Calculated properties

NaBaIn2GaP4 (No. 111) ([001] axis strained uniaxially by -1.5%) was studied in DFT-PBE, where its a equals 6.535 Å, its unit-cell parameter c equals 5.998 Å, its theoretical density equals 3.783 g cm⁻³, its average nearest-neighbour interatomic distance equals 2.639 Å, its minimum distance from Na to its nearest neighbors equals 2.568 Å and its first-shell Na bond distance (max.) equals 2.568 Å.
Within DFT-PBE, Nb2Ni21B6 (Fm-3m) is found to have an a of 10.52 Å.
Within DFT-PBE, L12 Pt3Al is found to have an a of 3.920 Å, a theoretical density of 16.88 g cm⁻³ and an average nearest-neighbour interatomic distance of 2.772 Å. In the lab, it shows a = 3.876 Å (Cu3Au type). In the lab, Pt3Al (phase not stated) shows a density of 17.453 g/cm³ (X-ray).
Within DFT-PBEsol, HfTi3O8 (No. 8) ((001) in-plane biaxial strain of -3.6%) is found to have an a of 11.98 Å, a lattice parameter b of 3.661 Å, a unit-cell parameter c of 6.839 Å, a theoretical density of 5.185 g cm⁻³, an average nearest-neighbour interatomic distance of 1.850 Å and a minimum distance from Ti to its nearest neighbors of 1.735 Å.
SnSi7C4Ge4 (No. 156) ((0001) in-plane biaxial strain of +0.8%) was studied in DFT-PBEsol, where its a equals 3.558 Å, its unit-cell parameter c equals 23.62 Å, its theoretical density equals 4.194 g cm⁻³, its average nearest-neighbour interatomic distance equals 2.071 Å, its minimum distance from Ge to its nearest neighbors equals 2.281 Å and its first-shell Ge bond distance (max.) equals 2.386 Å.
Zn2SeTe (P3m1) (at 2 GPa) was studied in DFT-PBEsol, where its a equals 4.087 Å, its unit-cell parameter c equals 6.729 Å, its theoretical density equals 5.753 g cm⁻³, its average nearest-neighbour interatomic distance equals 2.465 Å, its minimum distance from Zn to its nearest neighbors equals 2.417 Å and its first-shell Zn bond distance (max.) equals 2.601 Å.
Cu4SnSiO8 (No. 10) ((001) in-plane biaxial strain of -1.5%) was studied in DFT-PBE, where its a equals 5.103 Å, its lattice parameter b equals 2.890 Å, its unit-cell parameter c equals 10.01 Å, its theoretical density equals 5.978 g cm⁻³, its average nearest-neighbour interatomic distance equals 1.906 Å and its minimum distance from Sn to its nearest neighbors equals 2.035 Å.
stannite Cu2ZnGeSe4 was studied in DFT-PBE, where its a equals 5.660 Å, its unit-cell parameter c equals 11.31 Å, its theoretical density equals 5.325 g cm⁻³, its average nearest-neighbour interatomic distance equals 2.434 Å, its minimum distance from Zn to its nearest neighbors equals 2.511 Å and its first-shell Zn bond distance (max.) equals 2.511 Å. As measured, it has a = 5.61 Å (reported as stannite, Cu/Zn disorder likely, X-ray diffraction) and a density of 5.549 g/cm³ (stannite, 300 K, X-ray).